a supported Ag_6 cluster on a single layer of MoS2 (lowest total energy among the structures sampled, no cluster-surface reaction) was studied in r2SCAN+rVV10 (remark: this method missed its lab check), where its binding energy per atom against isolated adatoms (positive if bound) equals 1.11 eV, its energy per atom relative to the bulk metal equals 1.19 eV, its binding energy per atom against free atoms (positive if bound) equals 1.98 eV, its energy to split into adsorbed clusters of 4 and 2 atoms equals 2.22 eV and its energy to split into adsorbed clusters of 3 and 3 atoms equals 2.35 eV.